With ωB97M-V/SMD//B3LYP-D4 with 12 explicit outer waters, we obtain for aqueous [Pd(C6H4N3)(H2O)3]⁺ (square planar, singlet, ligand bound by 1 ring N; ligand, in any protonation state: benzotriazole) a total intrinsic atomic orbital charge on the outer waters of 0.32 e.